compound; space group; system; method; remark; formation enthalpy [eV/atom]; experiment
ZrSiC2; P63mc; -; r2SCAN meta-GGA; -; -0.11; -
rock-salt LuBi; Fm3̄m; -; PET-OMat-S (machine-learned potential); -; -0.69; -
MgAg5Cd4; P4/mmm; -; GGA-PBEsol; -; -0.11; -
Sr₅SbP₂O₁₂; P2/m; -; TPSS; doubtful: it includes the strain energy of another functional's geometry; -2.39; -
Hf₂TiSnO₈; Immm; -; optB88-vdW; doubtful: it includes the strain energy of another functional's geometry; -3.21; -
ordered GaTe₀.₅S₀.₅; Pmn2₁; -; DFT-LDA; -; -0.42; -
RhCo; P-6m2; -; GGA-PBE; doubtful: it includes the strain energy of another functional's geometry; 0.06; -
InGaO₃; R32; -; PBEsol+D3(BJ); -; -1.80; -
CaMgNi4O8; I-4; -; r2SCAN meta-GGA; -; -1.64; -
CsAlSO; Imma; -; MACE-MPA-0 (machine-learned potential); -; -1.90; -
CoGa₂; P4/mmm; -; GGA-PBE; -; -0.22; -
PtNiGeSi; Pmn2₁; -; GGA-PBE; -; -0.48; -
TiS; P6̄m2; -; BLYP; doubtful: it includes the strain energy of another functional's geometry; -1.34; TiS (P63/mmc): formation enthalpy -282.1 kJ/mol (298.15 K)
spinel MnFe₂O₄; -; -; GGA-PBE; "not the ground state; doubtful"; -1.22; formation enthalpy -293.5 kcal/mol, or -1.818 eV/atom (spinel, 298 K, galvanic cell EMF)
Mg₃CdH₅F₃; Amm2; -; SevenNet-0 (machine-learned potential); -; -1.19; -
HfZrO4; Pmmn; -; DFT-LDA; -; -3.93; -
MgHfTiO₅; Amm2; -; GGA-PBE; doubtful: it includes the strain energy of another functional's geometry; -3.13; -
Sr₆Ca₃La₅; Pm; -; GGA-PBEsol; -; 0.13; -
ordered Ge₀.₁Si₀.₉; I4̄m2; -; GGA-PBE; doubtful: it includes the strain energy of another functional's geometry; 0.01; -
ordered W₀.₅Mo₀.₅P₁.₅As₀.₅; Cm; -; AM05; doubtful: it includes the strain energy of another functional's geometry; -0.43; -
ordered Zr₀.₅Ti₀.₅N; R3̄m; -; DFT-LDA; -; -2.14; -
ordered Ga₀.₄Al₀.₆As; R3m; -; LAK; doubtful: it includes the strain energy of another functional's geometry; -0.55; -
PdTa₂S₄Se₂; Cm; 2D slab, 1-layer-thick film; r2SCAN+rVV10; doubtful: it includes the strain energy of another functional's geometry; -0.87; -
CuO; P4₂/mmc; -; GGA-PBEsol; doubtful; -0.65; CuO (monoclinic, C2/c): formation enthalpy -156 kJ/mol, or -0.808 eV/atom